{"formula": "monoclinic B2NP", "sg": "Cm", "xc": "DFT (r2SCAN)", "remark": "doubtful: it includes the strain energy of another functional's geometry", "mixing enthalpy with respect to P63mc BN and P63mc BP [meV per atom]": 430.5}